Calculated properties

crystal  symmetry  case  method  result
LuInSe$_{2}$  No. 166  -  PET-OMat-S (machine-learned potential)  lowest zone-center optical phonon frequency (negative if imaginary) 41.04 cm-1
Sb$_{3}$AlNAs$_{3}$  No. 8  -1.5% equibiaxial strain in (001)  PBEsol  lowest zone-center optical phonon frequency (negative if imaginary) 25.57 cm-1
HfSnS$_{4}$  No. 156  +1.5% [1$\bar{1}$00] uniaxial strain  PET-OMat-S+D3(BJ) (machine-learned potential)  lowest zone-center optical phonon frequency (negative if imaginary) 17.33 cm-1
TiNbMoZn  No. 99  -  PET-OMat-S (machine-learned potential)  lowest zone-center optical phonon frequency (negative if imaginary) 130.7 cm-1
Hf2AgCu  P4/mmm  -  PET-OMAD-S (machine-learned potential)  lowest zone-center optical phonon frequency (negative if imaginary) 78.77 cm-1
Ge6SSeTe4  P3m1, no. 156  -3% equibiaxial strain in (0001)  r2SCAN+rVV10  lowest zone-center optical phonon frequency (negative if imaginary) 32.09 cm-1
Sr$_{3}$Ag$_{2}$Sn$_{2}$P$_{4}$  No. 164  in the Sr$_{3}$Ag$_{2}$Zn$_{2}$P$_{4}$ lattice  PBEsol  lowest zone-center optical phonon frequency (negative if imaginary) 39.58 cm-1
B2 PdAl  No. 221  [110]–[001] shear strain: +2.25%  HSE06  lowest zone-center optical phonon frequency (negative if imaginary) 214.7 cm-1
VSe$_{2}$ (vanadium(IV) selenide)  No. 160  at 2 GPa  rVV10  lowest zone-center optical phonon frequency (negative if imaginary) 122.7 cm-1
LiMgN$_{3}$O$_{6}$  No. 160  -  PBEsol  lowest zone-center optical phonon frequency (negative if imaginary) 103.8 cm-1; ⟨ε$_{∞}$⟩ 2.775; long-wavelength index of refraction (isotropic average) 1.666; birefringence (n$_{e}$ − n$_{o}$) 0.149
Ca$_{2}$ZrSnN$_{4}$  No. 10  at 6 GPa  MACE-MPA-0 (machine-learned potential)  lowest zone-center optical phonon frequency (negative if imaginary) 108.4 cm-1
CdLuAsS  No. 160  -  PET-MAD-S 1.6 (machine-learned potential)  lowest zone-center optical phonon frequency (negative if imaginary) 33.58 cm-1